DFT results

1. fcc La: DFT-r2SCAN electrons per atom (filled shells, La 5d) 2.3, band centre from the Fermi level (filled shells, La 5d) -0.87 eV, electrons per atom (filled shells, La 4f) 0.1, band centre from the Fermi level (filled shells, La 4f) -0.55 eV
2. Lu3Co11B4 [P6/mmm]: DFT-r2SCAN mean Bader basin volume (Lu) 13.3 Å³, mean Bader basin volume (Co) 12.2 Å³, mean Bader basin volume (B) 8.2 Å³
3. La4SiSeS2 [P2/m]: r2SCAN+rVV10 mean interband ε2 from 800 to 2500 nm 5.3
4. NaPH [P1]: DFT-r2SCAN energy above hull 42 meV/atom, cohesive energy 2.58 eV/atom, density 1.57 g/cm³
5. Sr2PtAl [Amm2]: DFT-r2SCAN nearest neighbours (Pt–Al) 2.46 Å, nearest neighbours (Sr–Al) 3.25 Å, nearest neighbours (Sr–Pt) 3.31 Å
6. BaIr3Si2 [P6/mmm]: DFT-r2SCAN unscreened plasma energy of free electrons 5.18 eV, least unscreened plasma energy over polarisations 2.96 eV, lowest plasmon 12.69 eV, plasmonic quality −ε1/ε2 at 633 nm 0.21, sunlight absorbed by an opaque piece 37 %, daylight through a 10 nm film 34 %
7. Sr2AuIn [P2_1/m]: DFT-r2SCAN resistivity times mean free path along worst axis 54.5 ×10⁻¹⁶ Ω m²
8. TiSi2O6 [C2/c]: DFT-r2SCAN bulk over shear modulus 1.60, longitudinal sound speed 8.13 km/s, transverse sound speed 4.75 km/s, mean sound speed 5.27 km/s, Debye temperature 692 K, minimum lattice thermal conductivity 1.9 W/(m K)
9. Zr3Co8Zn [R3m]: DFT-r2SCAN net magnetic moment 0.8 μB/atom
10. CrNbO4 [C2/m]: r2SCAN+U mean Bader charge (Cr) 1.92 e, mean Bader charge (Nb) 2.84 e, mean Bader charge (O) -1.19 e
11. Ti4CSb2 [Pbam]: DFT-r2SCAN electrons per atom (filled shells, Sb 5p) 3.7, band centre from the Fermi level (filled shells, Sb 5p) -3.69 eV
12. SrYAuTe3 [P21/m]: r2SCAN+rVV10 distance to the next valence band 0.28 eV
13. HfPoS [P3m1]: r2SCAN+rVV10 electrons per atom (filled shells, Hf 5d) 2.8, electrons per atom (filled shells, Po 6p) 4.2, band centre from the Fermi level (filled shells, Po 6p) -2.91 eV, electrons per atom (filled shells, S 3p) 4.6, band centre from the Fermi level (filled shells, S 3p) -4.59 eV
14. Ca2Pt3CuSi4 [P-4m2]: DFT-r2SCAN volume 17 Å³/atom
15. Sc6Ir5Al [Immm]: DFT-r2SCAN field gradient Vzz (Al) -0.36 ×10²¹ V/m², field gradient's asymmetry (Al) 0.43, quadrupole coupling size (Al) 1.28 MHz, highest NQR line (Al) 0.371 MHz
16. MnV3O9 [C2/c]: r2SCAN+U volume 15 Å³/atom
17. La2NiPd [Amm2]: DFT-r2SCAN electrons per atom (filled shells, La 5d) 2.2, band centre from the Fermi level (filled shells, La 5d) -2.02 eV, electrons per atom (filled shells, La 4f) 0.2, band centre from the Fermi level (filled shells, La 4f) -1.84 eV, electrons per atom (filled shells, Ni 3d) 8.9, band centre from the Fermi level (filled shells, Ni 3d) -1.63 eV
18. Sc3Cu [Pnma]: DFT-r2SCAN reflectance (450 nm) 49 %, reflectance (550 nm) 54 %, reflectance (633 nm) 56 %, reflectance (650 nm) 57 %
19. LaBiO3 [C2/c]: DFT-r2SCAN elastic constant (C11) 88.5 GPa, elastic constant (C12) 24.0 GPa, elastic constant (C13) 48.9 GPa, elastic constant (C22) 59.0 GPa, elastic constant (C23) 37.2 GPa, elastic constant (C33) 117 GPa
20. Y6AuSe3S2 [C2/m]: DFT-r2SCAN width of hyperbolic range 0.00 eV, mean interband ε2 from 800 to 2500 nm 28
21. Zr6CoP2 [P-62m]: DFT-r2SCAN width of hyperbolic range 0.00 eV, mean interband ε2 from 800 to 2500 nm 42
22. La2Ir4GaAs3 [P-4m2]: DFT-r2SCAN elastic constant (C11) 220 GPa, elastic constant (C12) 130 GPa, elastic constant (C13) 132 GPa, elastic constant (C33) 242 GPa, elastic constant (C44) 73.7 GPa, elastic constant (C66) 60.0 GPa
23. HfTa14Nb [Cmmm]: DFT-r2SCAN colour CIELAB (L*) 70, colour CIELAB (a*) 17, colour CIELAB (b*) 0.00, colour CIELAB (C*) 17
24. Sc2CoGe3 [Cm]: DFT-r2SCAN nearest neighbours (Co–Ge) 2.26 Å, nearest neighbours (Sc–Ge) 2.75 Å
25. C10H14BrN3O2 [Cc]: r2SCAN+rVV10 electron density of states mass 7.0 m_e, effective density of conduction states at 300 K 4.6e+20 per cm³, distance to the next conduction band 0.16 eV, hole mass 4.4 m_e, hole density of states mass 9.7 m_e, effective density of valence states at 300 K 7.5e+20 per cm³
26. Zn3Al2Cr12Se24 [I-4m2]: DFT-r2SCAN magnetisation 0.48 T
27. La2Pd4InGa3 [P-4m2]: DFT-r2SCAN bulk modulus 103 GPa
28. Ca3Ir2Cu2Si4 [Immm]: DFT-r2SCAN states at Fermi level with spin-orbit coupling 0.30 per eV per atom, cohesive energy with spin-orbit coupling 4.84 eV/atom
29. SrYPd2Ga2 [P-3m1]: DFT-r2SCAN colour CIELAB (L*) 82, colour CIELAB (a*) 0.00, colour CIELAB (b*) 15, colour CIELAB (C*) 15
30. KLiTe [P4/nmm]: r2SCAN+rVV10 electrons per atom (filled shells, K 3p) 6.0, band centre from the valence band top (filled shells, K 3p) -13.68 eV, electrons per atom (filled shells, Te 5s) 1.8, band centre from the valence band top (filled shells, Te 5s) -9.46 eV, electrons per atom (filled shells, Te 5p) 5.3, band centre from the valence band top (filled shells, Te 5p) -1.04 eV
31. TaOI2Br [C2/m]: r2SCAN+rVV10 shifted to the HSE06 gap refractive index at 589 nm (along b) 2.61, refractive index at 589 nm (at 12° from c) 2.74, refractive index at 589 nm (at 21° from a) 3.17
32. Hg2SnS2Br2 [P21/c]: r2SCAN+rVV10 mean Bader basin volume (Hg) 24.6 Å³, mean Bader basin volume (Sn) 24.0 Å³, mean Bader basin volume (S) 25.7 Å³, mean Bader basin volume (Br) 35.1 Å³